According to r²SCAN+rVV10 with HSE06 band edges, Nd_{Cd} in Zn₂CdMg₂Te₅ (I-4m2, No. 119) has a zero phonon line (hole capture at charge 0) of 2.03 eV, a relaxation energy (hole capture at charge 0) of 0.47 eV, an emission peak if radiative (hole capture at charge 0) of 1.57 eV and an emission width at 300 K (hole capture at charge 0) of 0.37 eV.